Task: estimate the r²SCAN result for a dilute solid solution of osmium in CSc$_{2}$ in P-3m1.
Answer: enthalpy of dissolution per Os atom 1.15 eV, ΔH$_{sol}$(Os) at saturation 2.16 eV, Os impurity relaxation volume Ω$_{rel}$ 12.0 Å3 and E$_{bind}$(Os–vac) 0.17 eV

Q: What does r²SCAN give for a dilute solid solution of osmium in N$_{5}$Zr$_{8}$ in P-4m2?
A: The enthalpy of dissolution per Os atom is 2.05 eV, the ΔH$_{sol}$(Os) at saturation is 3.06 eV and the Os impurity relaxation volume Ω$_{rel}$ is -7.7 Å3.

Q: What does r²SCAN give for a dilute solid solution of osmium in CHf$_{6}$ in P-31m?
A: The enthalpy of dissolution per Os atom is 0.72 eV, the ΔH$_{sol}$(Os) at saturation is 2.26 eV and the Os impurity relaxation volume Ω$_{rel}$ is -11.3 Å3.

Task: estimate the r²SCAN result for a dilute solid solution of osmium in B$_{4}$Ti$_{3}$ in Immm.
Answer: enthalpy of dissolution per Os atom -0.13 eV, ΔH$_{sol}$(Os) at saturation 1.22 eV and Os impurity relaxation volume Ω$_{rel}$ -4.6 Å3